r²SCAN+rVV10 run on C10H14O2 (P21) finished: m_e*[010] = 9.6 mₑ, effective mass of electrons along the crystallographic a axis = 29 mₑ
r²SCAN+rVV10 run on CdHgGeSe4 (I-4, no. 82) finished: electron mass m* in the basal (ab) plane = 0.13 mₑ, electron mass parallel to the c-axis = 0.14 mₑ
r²SCAN+rVV10 run on CeAg2RbCl8 (P-1, no. 2) finished: electron effective mass at 12° from the a axis = 1.1 mₑ, m_e* (8° from [111]) = 13 mₑ
r²SCAN+rVV10 run on C8H10Cd2N4O10S (P-1, no. 2) finished: electron effective mass at 2° from the a axis = 3.2 mₑ, electron m* at 15° relative to the a–b plane normal = 16 mₑ, conduction-band effective mass 18° off the ac-plane normal = 27 mₑ
DFT-r2SCAN run on NdCl3O12 (P63/m, no. 176) finished: electron mass m* in the basal (ab) plane = 2.0 mₑ, electron mass parallel to the c-axis = 0.74 mₑ
r²SCAN+rVV10 run on RbLiHgBr4 (P21/m) finished: m_e*[010] = 0.42 mₑ, effective mass of electrons in the [101] direction = 0.61 mₑ, m_e* (19° from [10−1]) = 0.89 mₑ
r²SCAN+rVV10 run on BiCdBaF (P4/nmm, no. 129) finished: electron mass m* in the basal (ab) plane = 0.13 mₑ, electron mass parallel to the c-axis = 3.3 mₑ
r²SCAN+U run on Mo2Ba5O10 (Cc, no. 9) finished: effective mass of electrons along the crystallographic a axis = 4.1 mₑ, m_e*[010] = 16 mₑ
r²SCAN+rVV10 run on ZnCs6Br8 (R-3, no. 148) finished: electron mass m* in the basal (ab) plane = 0.74 mₑ, electron mass parallel to the c-axis = 0.58 mₑ
r²SCAN+rVV10 run on PuAgNaCl6 (P-31c, no. 163) finished: electron mass m* in the basal (ab) plane = 21 mₑ
r²SCAN+U+rVV10 run on MnAgCl5 (Cc, no. 9) finished: m_e*[010] = 2.6 mₑ, electron effective mass in a direction tilted 8 degrees from the c axis = 8.0 mₑ, electron effective mass m* along a direction tilted 8° from the reciprocal axis a* = 25 mₑ
r²SCAN+U run on Ni2CdF6 (P42/mnm, no. 136) finished: electron mass m* in the basal (ab) plane = 0.51 mₑ, electron mass parallel to the c-axis = 0.48 mₑ
r²SCAN+rVV10 run on Pu3BiK4S8 (R-3m, no. 166) finished: electron mass m* in the basal (ab) plane = 10 mₑ
r²SCAN+rVV10 run on HfCsPS5 (P-1, no. 2) finished: m_e*[010] = 0.57 mₑ, electron effective mass in a direction tilted 14 degrees from the c axis = 13 mₑ, electron effective mass m* along a direction tilted 6° from the reciprocal axis a* = 37 mₑ
r²SCAN+U run on In2MnGeO6 (R3, no. 146) finished: electron mass m* in the basal (ab) plane = 0.25 mₑ, electron mass parallel to the c-axis = 0.26 mₑ
r²SCAN+U run on MoSnKF6 (P3, no. 143) finished: electron mass m* in the basal (ab) plane = 0.88 mₑ, electron mass parallel to the c-axis = 1.5 mₑ